formula	space group	functional	mean sound velocity (Debye average) [km s⁻¹]	longitudinal sound velocity along the fastest direction [km s⁻¹]	minimum sound velocity over all directions [km s⁻¹]	polycrystalline acoustic impedance [MRayl]	minimum lattice thermal conductivity at 300 K (Cahill model) [W m⁻¹ K⁻¹]
Mg2SeS	P-4m2	DFT (r2SCAN)	2.96	5.85	1.98	14.8	0.65
BaMn2O(AsO4)2	C2	r²SCAN+U	2.78	5.81	2.13	20.7	0.83
InSb(P2O7)2	Pna2_1	DFT (r2SCAN)	4.01	6.66	3.27	22.2	1.14
CaGe2O5	P-1	DFT (r2SCAN)	4.02	8.01	2.18	32.8	1.26
Tm2CuO4 (thulium copper oxide)	P2_1/c	r²SCAN+U	2.89	6.56	1.83	49.0	1.00
AgAlTe2	I-42d	DFT (r2SCAN)	2.02	3.87	1.41	19.3	0.40
Al8SbAs7	F-43m	DFT (r2SCAN)	3.71	6.21	2.79	22.1	0.77
calcium scandate (CaSc2O4)	Pnma	DFT (r2SCAN)	5.36	9.50	4.44	33.2	1.43
AgIn3P2Te2	P-4m2	DFT (r2SCAN)	2.18	4.07	1.60	20.9	0.44
ZnBeTe2 (zinc beryllium telluride)	I-42d	r²SCAN+rVV10	2.71	4.55	2.02	23.4	0.57
BaY2PdO5 (barium yttrium palladium oxide)	P4/mbm	DFT (r2SCAN)	3.58	6.68	2.68	39.9	1.03
MgZn4Te5 (magnesium zinc telluride)	I-4	DFT (r2SCAN)	2.27	4.07	1.65	19.9	0.44
zinc aluminate spinel	-	DFT (r2SCAN)	5.38	9.44	3.89	40.7	1.60
Be4Se3S	P-4m2	r²SCAN+rVV10	4.33	6.92	3.33	25.3	1.06
Be2Si2As3P	C2	DFT (r2SCAN)	4.64	7.23	3.66	25.5	1.03
K2SiN2	Ibam	DFT (r2SCAN)	2.70	9.45	1.47	14.3	0.84